Computed values

Formula  Space group  System  Functional  Remark  Result
LaAgSeTe  P21/c  neutral selenium-on-tellurium antisite defect (SeTe), 32-atom simulation cell  optB88-vdW  -  calculated largest gap near EF 0.682 eV; calculated occupied-unoccupied gap 0.682 eV
NaPSe3  P-1  neutral selenium vacancy (VSe) (site 2 of 3), 30-atom simulation cell  DD-PBE0  -  calculated largest gap near EF 1.776 eV; calculated occupied-unoccupied gap 1.776 eV
Al7PAs6  R3m  neutral aluminum-on-arsenic antisite defect (AlAs) (site 5 of 6), 42-atom simulation cell  HSE03  doubtful: the moment doesn't fit the electron count, so bands are partly filled on this k-mesh  calculated largest gap near EF 0.289 eV; calculated occupied-unoccupied gap 0.000 eV; total magnetization of the cell 1 μB; largest local spin magnetic moment μ_spin 0.085 μB
CsBr3  R-3m  sulfur at the bromine position (SBr) (2-fold site), sublattice concentration 1/24  PBEsol+D3  -  calculated largest gap near EF 0.951 eV; calculated occupied-unoccupied gap 0.000 eV
HfPtSe2Te2  -  neutral Pt-on-Hf antisite in a sheet, 36-atom cell  HSE06  -  calculated largest gap near EF 0.847 eV; calculated occupied-unoccupied gap 0.847 eV
NbOsSb  F-43m  -  PBE0-1/3  -  calculated largest gap near EF 2.130 eV; calculated occupied-unoccupied gap 2.130 eV
Zn3PBrI2  Pm  neutral I vacancy (2-fold site), 28-atom cell  r2SCANh  -  calculated largest gap near EF 1.257 eV; calculated occupied-unoccupied gap 1.146 eV; total magnetization of the cell 1 μB; largest local spin magnetic moment μ_spin 0.246 μB
SrSnTeO6  P312  germanium at the tin position (GeSn), sublattice concentration 1/6  HSE06  -  calculated largest gap near EF 4.617 eV; calculated occupied-unoccupied gap 4.617 eV